DFT results

According to rMS-RPBEl, a (111) slab of VRu<sub>3</sub> (space group Pm-3m, no. 221) (8.7 Å film) (remark: doubtful: it includes the strain energy of another functional's geometry) has a surface energy σ of 2.4 J m⁻².
According to DFT-LDA, the (110) surface of TiTaWAl (space group P4mm) (9.2 Å film) (remark: doubtful: it includes the strain energy of another functional's geometry) has a surface energy σ of 2.6 J m⁻².
According to r2SCAN+D4, a (10-10) slab of MgCd<sub>3</sub>Zn<sub>2</sub>S<sub>6</sub> (space group P31m, no. 157) (6.0 Å film) has a surface energy σ of 0.5 J m⁻².
At the DFT-LDA level, a (100) slab of nickel bismuthide (NiBi) (space group Cmcm, no. 63) (5.5 Å film) (remark: doubtful: it includes the strain energy of another functional's geometry) shows a surface energy σ of 1.0 J m⁻².
At the hybrid DFT (HSE06) level, the (1 0 0) face of tetragonal SnAg2BeS4 (space group I-4) (d_slab = 11.3 Å) shows a surface energy σ of 0.7 J m⁻².
At the MACE-MPA-0 (machine-learned potential) level, a (100) slab of Zr<sub>3</sub>Ta<sub>2</sub>C<sub>5</sub> (space group C2/m, no. 12) (14.0 Å film) shows a surface energy σ of 3.6 J m⁻².
According to DFT (PBEsol), the (110) facet of Heusler Ag2DyIn (d_slab = 4.9 Å) has a surface energy σ of 0.9 J m⁻².
According to GAM, a (001) slab of Y<sub>4</sub>PdNi (space group C2/c, no. 15) (10.2 Å film) (remark: doubtful: it includes the strain energy of another functional's geometry) has a surface energy σ of 1.2 J m⁻².
According to DFT (PBEsol), the (11-20) surface of Ti4C2SSe (space group P-6m2) (4.8 Å film) has a surface energy σ of 2.3 J m⁻².
At the PET-OMat-S (machine-learned potential) level, a (10-10) slab of Pd<sub>6</sub>SnSb<sub>2</sub> (space group P-62m, no. 189) (19.3 Å film) shows a surface energy σ of 0.9 J m⁻².
At the DFT (PBEsol) level, a (010) slab of Zr<sub>3</sub>Ti<sub>2</sub>TaN<sub>6</sub> (space group C2/m, no. 12) (9.4 Å film) shows a surface energy σ of 2.6 J m⁻².
According to r2SCAN+D3(BJ)-ATM, a (11-20) slab of CsPdO<sub>6</sub>I (space group P312, no. 149) (10.3 Å film) has a surface energy σ of 1.1 J m⁻².
According to DFT (r2SCAN), a (001) slab of Lu<sub>2</sub>TiO<sub>5</sub> (space group Cmcm, no. 63) (15.4 Å film) has a surface energy σ of 1.5 J m⁻².
At the hybrid DFT (HSE06) level, a (10-10) slab of Fe<sub>2</sub>Co<sub>3</sub>Ge (space group P-3m1, no. 164) (3.4 Å film) (remark: doubtful: it includes the strain energy of another functional's geometry) shows a surface energy σ of 2.6 J m⁻².
According to hybrid DFT (HSE06), a (010) slab of TiV<sub>2</sub>Mn (space group Immm, no. 71) (12.4 Å film) (remark: doubtful: it includes the strain energy of another functional's geometry) has a surface energy σ of 2.9 J m⁻².
According to r2SCAN+D3(BJ), a (10-10) slab of Li<sub>4</sub>BaBi<sub>2</sub> (space group R-3m, no. 166) (4.2 Å film) (remark: doubtful: the cells may differ in a second way, such as a distortion that only some of them made, so their differences needn't come from the stated change) has a surface energy σ of 0.7 J m⁻².
According to DFT (PBEsol), the (11-20) surface of RuCo2Ni (space group P-6m2) (7.7 Å film) has a surface energy σ of 3.0 J m⁻².
At the DFT (r2SCAN) level, a (010) slab of PtNi<sub>2</sub>Ag<sub>3</sub>O<sub>6</sub> (space group C2/m, no. 12) (9.0 Å film) shows a surface energy σ of 1.0 J m⁻².
According to DFT-LDA, a (001) slab of Ti<sub>2</sub>GeO<sub>6</sub> (space group P4<sub>2</sub>/mnm, no. 136) (17.6 Å film) (remark: doubtful: it includes the strain energy of another functional's geometry) has a surface energy σ of 2.2 J m⁻².
According to DFT (PBEsol), a (001) slab of TiSi2-type RuAl<sub>2</sub> (6.6 Å film) has a surface energy σ of 2.1 J m⁻².
At the DFT (r2SCAN) level, the (10-10) surface of ZrCu2Ga (space group P63/mmc) (3.6 Å film) shows a surface energy σ of 2.2 J m⁻².
According to optPBE-vdW, the (110) surface of Co7Ga3 (space group C2/m) (7.6 Å film) (remark: doubtful: it includes the strain energy of another functional's geometry) has a surface energy σ of 2.1 J m⁻².
At the DFT-LDA level, the (010) surface of AgInTiS3 (space group Cmcm) (7.6 Å film) (remark: doubtful: it includes the strain energy of another functional's geometry) shows a surface energy σ of 0.5 J m⁻².
According to MACE-MPA-0 (machine-learned potential), a (110) slab of RuIrCuAl (space group P4mm, no. 99) (4.0 Å film) has a surface energy σ of 2.0 J m⁻².
According to TM, a (010) slab of Zr<sub>2</sub>Ti<sub>3</sub>Si<sub>4</sub> (space group P2<sub>1</sub>/c, no. 14) (6.8 Å film) (remark: doubtful: it includes the strain energy of another functional's geometry) has a surface energy σ of 2.8 J m⁻².
At the DFT (PBEsol) level, a (001) slab of BaSnS<sub>3</sub> (space group Pnma, no. 62) (21.8 Å film) shows a surface energy σ of 0.6 J m⁻².
According to hybrid DFT (HSE06), the (001) surface of MnGa12 (space group Im-3) (7.5 Å film) (remark: doubtful: it includes the strain energy of another functional's geometry) has a surface energy σ of 0.5 J m⁻².
According to r2SCAN+rVV10, a (11-20) slab of wurtsalt ZnZrN<sub>2</sub> (space group P3m1, no. 156) (9.8 Å film) has a surface energy σ of 1.8 J m⁻².
At the DFT (PBEsol) level, the (110) surface of AuCu4 (space group I4/m) (4.1 Å film) shows a surface energy σ of 1.8 J m⁻². Experimentally, Cu0.8Au0.2 (alloy) has a mean surface energy of 1.16 J/m² (1123 K).
According to DFT-LDA, a (010) slab of La<sub>3</sub>Ni<sub>4</sub>Ga<sub>2</sub> (space group C2/m, no. 12) (4.2 Å film) (remark: doubtful: it includes the strain energy of another functional's geometry) has a surface energy σ of 1.4 J m⁻².
At the WC level, the (10-10) surface of hexagonal YH3O3 (space group P63/m) (10.8 Å film) (remark: doubtful: it includes the strain energy of another functional's geometry) shows a surface energy σ of 0.3 J m⁻².
According to SevenNet-l3i5 (machine-learned potential), a (11-20) slab of wurtzite manganese telluride (4.4 Å film) (remark: not the ground state) has a surface energy σ of 0.2 J m⁻².